Calculations on InSbSeTe$_2$ (space group R3m) with PBE+D3(BJ) yield a cell volume per atom of 29 Å3/atom.